Calculated properties

manganese scandium oxide (MnSc2O4) [Fd-3m], along: 1 0 0
functional: r2SCAN meta-GGA
ideal tensile strength along ⟨100⟩: 28.4 GPa
tensile strain at maximum stress: 24 %